DFT results

Calculations on the IrF4/Ir(100) adsorption system with rev-vdW-DF2 (remark: this method missed its lab check on binding energies) yield a ΔG_ads (harmonic approximation, 200 °C, 10 Pa) of -1.67 eV, a ΔG_ads (harmonic approximation, 300 °C, 10 Pa) of -1.40 eV and a ΔG_ads (harmonic approximation, 400 °C, 10 Pa) of -1.14 eV.
Calculations on the reaction Hf(NH2)(Cp)* → Hf(Cp)* + NH2* on Hf/N-terminated HfN(100) with optB88-vdW//rev-vdW-DF2 (remark: the same calculation in rev-vdW-DF2 missed its lab check) yield an energy barrier for the surface reaction from the adsorbed initial state of 1.44 eV.
Calculations on the reaction Si-O + HBr → Si-Br + H-O of one molecule with one Si-O bond in borophosphosilicate glass (BPSG) with 3 B and 2 P atoms per 14 Si atoms (Si28B6P4O75 cell) (lowest value found among bonds of this type) with rev-vdW-DF2 on r²SCAN+rVV10 geometries (remark: barely checked against measurements; the glass is a bond-switching model; probably about 0.2 eV too low, to judge by coupled cluster on molecules; a higher saddle may lie on the way) yield a transition state energy E_TS (referenced to the free gas and pristine glass) of 0.65 eV.
With ωB97X-D3(BJ), we obtain for the TS for the gas-phase reaction SiH3N(CH3)2 + H2O2 → SiH2(N(CH3)2)(OOH) + H2, a protolysis (singlet PES) an interatomic distance of the nascent H-H bond of 0.98 Å and a forming-bond H-H bond order (Mayer) of 0.47.
Calculations on Nb on Sn's site next to Zn on Sn's site in rutile SnO2 [P42/mnm] (in its lowest form at each charge) with DD-r²SCAN (remark: the supercell may bias an open shell's anisotropy; not checked against measurements) yield a rate of change of formation energy with (001) in-plane biaxial tensile strain at charge 0 of -45 meV/% and a strain coefficient of the formation energy for uniaxial stress along [100], tension positive, charge state q = 0 of -9 meV/%.
With HSE06, we obtain for an In–Ti defect pair (In_Hf–Ti_Hf) in monoclinic hafnium oxide (charge 0, spin 1/2, about C1 symmetry, nucleus: O with 1 Ti at 2.05 Å, 1 Hf at 2.21 Å and 1 In at 2.34 Å, with the most spin) (remark: a lower, rearranged state exists) an isotropic ¹⁷O hyperfine constant A_iso of -47.2 MHz, a ¹⁷O dipolar hyperfine coupling T (A∥ = a_iso + 2T) of -126 MHz, a nuclear quadrupole coupling constant of ¹⁷O of -14.3 MHz, an EFG asymmetry parameter η of 0.34, a Voronoi spin population of the atom of 0.858 electrons and an integrated s spin density inside the atomic PAW sphere of 0.012 electrons.
With HSE06, we obtain for C on Si's site near the interface of SiO2 on 4H-SiC(1-100) (1.3 Å into the 4H-SiC from interface 2, at a site bonded to 3 C + 1 O) (remark: one site in one model; this method missed its lab check) an A_iso(C-13) at the site of maximum spin density, q = +1 of 79.7 MHz.
Calculations on the 12 O atoms (those within 4 Å of the defect) at an O vacancy (charge +2; the missing O was bonded to 4 Zn; nearest metals Zn at 2.0 Å, Zn at 2.4 Å, Zn at 2.8 Å, Zn at 2.8 Å and Zn at 3.1 Å) in amorphous indium zinc oxide with an atomic In:Zn ratio of 1:2 with r2SCAN (remark: not checked against measurements; a learned potential made the glass; includes a lasting rearrangement of the glass; without the cell's charged background, about 0.2 eV higher per unit of positive charge) yield an average O 1s XPS binding-energy shift (initial-state approximation, referenced to the same atoms without the defect) of 0.33 eV.
Calculations on molybdenum phosphide [#187] (WC-type, (10-10)[-12-10] shear, other stress components relaxed) with r2SCAN yield a change in volume when sheared to 1.4% strain of 0.0 %, a change in volume when sheared to 3.5% strain of 0.0 %, a change in volume when sheared to 7% strain of 0.1 %, a change in volume when sheared to 10.5% strain of 0.3 %, a change in volume when sheared to 14% strain of 0.4 % and a change in volume when sheared to 17.5% strain of 0.5 %.
With PBEsol, we obtain for the band of the Si-O stretch of O bonded to Hf and Si (mixed with the Hf-O stretch of O bonded to Hf and Si; one mode per cell) at the reacting site before the step O-HfI3* + H2S → O-HfI2(SH)* + HI (earlier: HfI4 binds at O-H and loses I as HI) on α-cristobalite SiO2(101) with 4.9 single silanols per nm² (1.6 nm² cell) (remark: not checked against measurements; rough, from few k-points) an in-plane infrared intensity I_x + I_y per cell of 220 km/mol.
Calculations on WS2 (6 layers) in stacking configuration AbA→BcB→CaC→AbA→BcB→AbA (sites labeled bottom to top, uppercase for anions and lowercase for cations) with rev-vdW-DF2 with spin-orbit coupling (remark: not checked against measurements) yield a layer-resolved CBM weight (layer 5, numbered bottom to top) of 2 % and a layer-resolved CBM weight (layer 6, numbered bottom to top) of 0.00 %.
With HSE06-D3(BJ) on r²SCAN+rVV10 geometries, we obtain for one Br atom on free-standing graphene with a single C vacancy whose 3 rim atoms are replaced by N (remark: r2SCAN+rVV10 missed the one such barrier measured; bonds of the sheet break open; the atom probably desorbs more easily than it passes; partly strain, at r2SCAN+rVV10's lattice constant) an activation energy for crossing the sheet from the site where it lands of 6.57 eV and a permeation barrier from the most stable adsorption site of 6.59 eV.
Calculations on an Y vacancy (V_Y) in cubic yttrium oxide (on Y bonded to 6 O at 2.28 Å on average, magnetization 3 μB per cell at charge +2 and 2 μB per cell at charge +1) with HSE06 (remark: the spin is unsure; the host also self-traps holes; such energies were too low in their lab check) yield a vertical optical ionization energy, hole to the valence band, initial charge state +2 of 1.89 eV.
Calculations on a Li–vacancy defect pair (Li_Al–V_N) in wurtzite aluminum nitride (charge +1, atom: Al with 4 N at 1.81 to 2.24 Å and 1 Al at 2.64 Å, 2.6 Å from the defect) with r²SCAN ΔSCF (remark: such values missed their lab check, which had only other elements) yield a ΔE_B(Al 2p) relative to the perfect crystal of 1.05 eV, an initial-state Al 2p binding-energy shift with respect to the pristine crystal of 1.04 eV and a core-hole screening component of the aluminum 2p XPS chemical shift vs. the defect-free crystal of 0.01 eV.
Calculations on the protonolysis reaction HfCl4(g) + CH3CH2OH(g) → Hf(CH3CH2O)Cl3(g) + HCl(g) with PW6B95-D3(BJ)//ωB97X-D3(BJ) (remark: the same calculation in ωB97M-V missed its lab check on transition metals' reaction enthalpies) yield a heat of reaction ΔH at 298 K of -6.7 kJ/mol.
Calculations on wurtzite AlN with Ca on 25% of the cation sites and Sn on 25% of the cation sites (stress-free, one quasi-random Al24Ca12Sn12N48 cell) with r²SCAN+rVV10 (remark: this method missed its lab check) yield a k_t² of 10.2 %.
With PBE0-D3(BJ)/SMD//B3LYP-D4 with no outer waters, we obtain for the aqueous conversion of [ReO3(C2H4O2)(OH)] (distorted trigonal bipyramidal, singlet, ligand bound by 1 carboxyl O, protonated at carboxyl O) to [ReO3(C2H3O2)] (trigonal bipyramidal, singlet, ligand bound by 2 carboxyl O) (balanced by liquid water; ligand, in any protonation state: acetate) (remark: not checked against measurements) a standard free energy change ΔG° at 25 °C of 10.1 kJ/mol.
With PBE0-D3(BJ)//ωB97X-D3(BJ), we obtain for the gas-phase dissociative electron attachment e⁻ + SeH(hmds) → SeH⁻ + hmds (hmds: bis(trimethylsilyl)amido) (remark: not checked against measurements) an E_th (thermochemical, 0 K) of 0.42 eV.
Calculations on a Nb–vacancy defect pair (Nb_Ta–V_Ta) in rock-salt tantalum carbide [#225] (at the energy minimum of the migration path) with PBEsol (remark: a rival form or path lies close; not checked against measurements) yield a lowest principal value of the force dipole tensor (positive when it dilates the crystal) of -5.6 eV, an intermediate eigenvalue of the elastic dipole tensor (positive for lattice expansion) of -5.1 eV and a largest eigenvalue of the defect force-dipole tensor (positive when the defect expands the lattice) of -5.1 eV.
Calculations on Bi on Si's site next to Pt on Si's site in diamond cubic Si [Fd-3m] (net spin 1 μB at charge 0 and 0 μB at charge -1, in a metastable form at charge -1) with HSE06 (remark: the spin is unsure; such barriers missed their lab check, and real ones can be far lower) yield a Marcus barrier for electron capture in charge state 0 of 0.12 eV and a Marcus barrier for hole capture in charge state -1 of 2.10 eV.
Calculations on an O atom (neighbours Ga at 1.85 Å (which has 5 O), In at 2.19 Å (3 O), In at 2.27 Å (5 O), In at 2.33 Å (6 O); 2.75 Å from the defect) at an O vacancy holding one H (charge +1; as H on metal; the missing O was bonded to 3 In and 1 Ga; nearest metals In at 2.5 Å, In at 2.5 Å, In at 2.7 Å, Ga at 2.7 Å and In at 3.0 Å) in amorphous indium gallium oxide with an atomic In:Ga ratio of 1:1 with LAK ΔSCF on r²SCAN geometries (remark: not checked against measurements; a learned potential made the glass; includes a lasting rearrangement of the glass; without the cell's charged background, about 0.2 eV higher per unit of positive charge) yield an oxygen 1s core-level binding energy minus its mean value in the film without defects of 0.43 eV.
Calculations on [Ge(C6H4O2)2(OH)2]²⁻(aq) (octahedral, singlet, ligand bound by 4 phenolic O; ligand, in any protonation state: catecholate) with B3LYP-D4/C-PCM with 12 explicit outer waters yield a mean interatomic distance from Ge to the ligand's phenolic O of 1.938 Å, a mean bond length ⟨Ge–OH⟩ of 1.864 Å, a number of H-bonds donated by the solute to the outer waters of 1 and a number of hydrogen bonds accepted from outer-sphere water molecules of 7.
With HISS, we obtain for Ir on Ga's site in zinc-blende GaP [F-43m] (net spin 0 μB at charge +2 and 1 μB at charge +1) (remark: such values missed their lab check) a vertical emission energy for radiative electron capture at charge state +2 of 2.08 eV, a vertical photoionization energy for electron emission from charge state +1 of 2.51 eV and a vertical optical ionization energy, hole to the valence band, initial charge state +2 of 0.46 eV.
With HSE06, we obtain for Ca on the Li site (Ca_Li) in trigonal lithium niobate (remark: this charge state isn't settled) a closest calcium–oxygen distance, charge state +1 of 2.19 Å, an off-center displacement of Ca (charge state +1) of 0.28 Å, a closest calcium–oxygen distance, charge state 0 of 2.19 Å and an off-center displacement of Ca (charge state 0) of 0.31 Å.